DFT results

Q: What does r2SCAN give for rhombohedral FePd(CN)2 (R-3m)?
A: The formation enthalpy is 0.31 eV per atom.

Q: What does r²SCAN+U give for rhombohedral K2ScCrO4 (R-3m)?
A: The crystallographic density D_x is 3.87 g cm⁻³ and the signed distance to the hull of all other phases (positive above) is 15 meV per atom.

Task: estimate the PBE result for orthorhombic Cu4TiS4 (Cmc21).
Answer: formation enthalpy -0.61 eV per atom

Q: What does r2SCAN give for rhombohedral Pb2LuTaO6 (R3)?
A: The crystallographic density D_x is 10.03 g cm⁻³, the signed distance to the hull of all other phases (positive above) is 19 meV per atom and the atomization energy per atom is 6.09 eV per atom.